At the vdW-DF-cx level, a free-standing 2D crystal of rhombohedral indium sesquitelluride [R-3m] (1-layer) shows a vacuum work function of 5.44 eV.

According to GGA-PBE, a (11-20)-oriented film of CoFe (~9 Å thick) (remark: doubtful: a missing or small moment may come from starting with too little spin, or none) has a vacuum work function of 4.48 eV.

At the r²SCAN level, the (100) face of orthorhombic CoNiSi<sub>4</sub> [Pmmn] (d<sub>slab</sub> = 3.8 Å) shows a vacuum work function of 4.68 eV.

At the PBE+D3(BJ) level, a sheet of NbSSe [R3m] (3 layers) (remark: doubtful) shows a vacuum work function of 5.64 eV.

At the GGA-PBEsol level, the (110) face of tetragonal ZrTaC<sub>2</sub> [P4/mmm] (d<sub>slab</sub> = 4.6 Å) shows a vacuum work function of 3.29 eV.

At the r²SCAN+SOC level, the (100) face of tetragonal Sr<sub>3</sub>Hg<sub>2</sub> [P4/mbm] (d<sub>slab</sub> = 4.6 Å) shows a vacuum work function of 2.78 eV.

According to GGA-PBEsol, the (110) face of CuAu-type NaBi (d<sub>slab</sub> = 7.3 Å) has a vacuum work function of 3.81 eV.

At the LDA level, the (110) face of orthorhombic TiGeSi [F222] (d<sub>slab</sub> = 4.3 Å) shows a vacuum work function of 3.97 eV.